DFT results

Task: estimate the r2SCAN+rVV10 result for AgCd2GaSe2S2 (Cm) (at 300 K).
Answer: phonon thermal conductivity in the a direction inside one 100 nm grain 0.59 W/m·K, κL along b in a single 100 nm grain 1.0 W/m·K and intragranular κ_lat along the c axis (grain size 100 nm) 0.72 W/m·K

Task: estimate the r2SCAN and r2SCAN+rVV10 result for Ag6TaVS8 (#115).
Answer: electronic part of the relative permittivity (εel) 4.99, ionic dielectric constant ε_ion 0.41, refractive index (RI) 2.23, birefringence 0.001, electronic zero-frequency reflectivity R(0) 0.145 and electronic contribution to the polarizability 57.9 Å³ per formula unit

Q: What does r²SCAN give for Ba2BiScO6 (Fm-3m)?
A: The total (electronic + ionic) dielectric constant is 26.8.

Q: What does r²SCAN give for BaSrAg2S2F2 (P4mm)?
A: The elastic stiffness C11 is 112 GPa, the elastic stiffness C12 is 33.9 GPa, the elastic stiffness C13 is 46.1 GPa, the elastic stiffness C33 is 77.7 GPa, the elastic stiffness C44 is 31.8 GPa and the elastic stiffness C66 is 24.6 GPa.

Task: estimate the r²SCAN result for ZrTi2Ga4 (#139).
Answer: resistivity ρa at T = 300 K 50 μΩ·cm and ρ (I ∥ c) at 300 K 22 μΩ·cm

Q: What does r2SCAN+rVV10 give for iodosyl trifluoride (#19)?
A: The isochoric specific heat capacity (298 K) is 0.507 J g⁻¹ K⁻¹.

Q: What does HSE06+SOC give for holes in Sr2ZnAs2 (Cmc21)?
A: The maximum PF/τ at 300 K is 4.5 ×10¹⁰ W/(m K² s), the maximum PF/τ at 600 K is 14 ×10¹⁰ W/(m K² s) and the maximum PF/τ at 900 K is 26 ×10¹⁰ W/(m K² s).

Task: estimate the r2SCAN+rVV10 result for Sr3PBr3 (I4132).
Answer: formation energy relative to the convex hull 0.0 meV/atom, cohesion energy 4.06 eV per atom and theoretical density 3.74 g cm⁻³

Task: estimate the HSE06+SOC result for SrCdBi2 (I4/mmm).
Answer: Seebeck coefficient Sa of the undoped material at 300 K -118 μV/K, Seebeck coefficient Sa of the undoped material at 600 K -99 μV/K, Seebeck coefficient Sa of the undoped material at 900 K -85 μV/K, thermoelectric power of the undoped crystal parallel to the c axis at 300 K 102 μV/K, thermoelectric power of the undoped crystal parallel to the c axis at 600 K 92 μV/K and thermoelectric power of the undoped crystal parallel to the c axis at 900 K 74 μV/K

Task: estimate the r²SCAN result for Ca3BCNCl2 (Pnma) (at 600 K).
Answer: phonon frequency below which 50% of the heat is carried 78 cm⁻¹ and phonon frequency below which 90% of the heat is carried 232 cm⁻¹

Q: What does r²SCAN give for Ba2Cu2O3 (C2/m)?
A: The frequency-pressure slope of the highest phonon mode is 4.7 cm-1/GPa, the γi of the highest-frequency mode is 0.30, the minimum mode Grüneisen parameter for frequencies at or above 50 cm-1 is -2.1 and the bulk modulus is 49 GPa.

Q: What does HSE give for La2TiVO6 (P21/c)?
A: The electronic part of the relative permittivity (εel) is 6.01, the refractive index (RI) is 2.45, the birefringence is 0.015, the electronic zero-frequency reflectivity R(0) is 0.177 and the electronic contribution to the polarizability is 18.6 Å³ per formula unit.

Q: What does r²SCAN give for Sr2NdSbO6 (P21/c) (at 600 K)?
A: The κ_lat is 1.6 W/m·K, the lattice thermal conductivity κl in the absence of isotopic disorder is 1.6 W/m·K, the lattice thermal conductivity of a polycrystal with 100 nm grains is 1.4 W/m·K, the lattice thermal diffusivity (D_lat) is 0.60 mm²/s, the isochoric heat capacity per unit volume is 2.64 MJ/(m³ K) and the heat-capacity-weighted anharmonic linewidth-to-frequency ratio in percent is 6.8.

Task: estimate the r2SCAN+rVV10 result for ordered AgIn0.5Ga0.5Se2 (#82).
Answer: first moment of the normalized silver partial phonon density of states 74 cm⁻¹, first moment of the normalized indium partial phonon density of states 123 cm⁻¹, first moment of the normalized gallium partial phonon density of states 174 cm⁻¹ and first moment of the normalized selenium partial phonon density of states 152 cm⁻¹

Q: What does r2SCAN+SOC give for electrons as charge carriers in K2Pt (#225) (remark: The undoped crystal's own electrons and holes change the coefficient by 10 μV/K or more up to 10¹⁸ per cm³ at 900 K, and the second set's often at heavier doping and lower temperature too. Those values hang on the gap, and on giving electrons and holes the same relaxation time. HSE06 gives these bands a gap of 1.79 eV)?
A: The Seebeck coefficient at 300 K and a carrier concentration of 1e+18 cm⁻³ is -526 μV/K, the Seebeck coefficient at 300 K and a carrier concentration of 1e+19 cm⁻³ is -329 μV/K, the Seebeck coefficient at 300 K and a carrier concentration of 1e+20 cm⁻³ is -149 μV/K and the Seebeck coefficient at 300 K and a carrier concentration of 1e+21 cm⁻³ is -42 μV/K.

Q: What does r²SCAN give for Pb3Ga3Ge2SbO14 (P321)?
A: The electronic part of the relative permittivity (εel) is 4.12, the refractive index (RI) is 2.03, the birefringence is 0.013, the electronic zero-frequency reflectivity R(0) is 0.115, the electronic contribution to the polarizability is 38.7 Å³ per formula unit and the max. polar LO freq. is 823 cm⁻¹.